Computed values

r²SCAN predicts that an O atom (bonded to 3 Ga; 3.19 Å from the defect) at interstitial H (charge -1; as a hydroxyl; nearest metals Ga at 2.4 Å, Ga at 2.7 Å, Ga at 3.6 Å, Ga at 3.7 Å and Ga at 3.7 Å) in glassy Ga2O3 (remark: such values missed their lab check; a learned potential made the glass; metals trap two of the electrons, and in HSE06 such forms are almost never as stable as charge +1) has a ¹⁷O quadrupole coupling constant (C_Q) of 5.12 MHz and a η_Q of 0.48.

r²SCAN predicts that an O atom (bonded to 1 In, 1 Ga and 2 Zn; to 1 In, 1 Ga and 1 Zn without the defect; 2.54 Å from the defect) at interstitial H (charge -1; as H on metal; nearest metals Zn at 1.6 Å, Ga at 1.7 Å, Zn at 3.0 Å, Zn at 3.2 Å and Ga at 3.3 Å) in glassy InGaZnO4 (remark: such values missed their lab check; a learned potential made the glass; usually not the lowest form at this charge) has a ¹⁷O quadrupole coupling constant (C_Q) of 3.50 MHz and a η_Q of 0.08.

LAK on r2SCAN geometries predicts that an O atom (bonded to 2 Ga and 1 Zn; 1.90 Å from the defect) at interstitial H (charge +1; as a hydroxyl; nearest metals Ga at 2.5 Å, Zn at 2.6 Å, Zn at 2.6 Å, Ga at 2.7 Å and In at 2.7 Å) in amorphous In-Ga-Zn oxide (In:Ga:Zn = 1:1:2) (remark: such values missed their lab check; a learned potential made the glass) has a ¹⁷O quadrupole coupling constant (C_Q) of 4.24 MHz.

r2SCAN with semicore states gives an O atom (bonded to 1 In, 1 Ga and 1 Zn at 1.87 to 2.15 Å) in amorphous In-Ga-Zn-O (In:Ga:Zn = 1:1:4) (defect-free, melt-quenched sample 1) (remark: such values missed their lab check; a learned potential made the glass) a ¹⁷O quadrupole coupling constant (C_Q) of 5.23 MHz.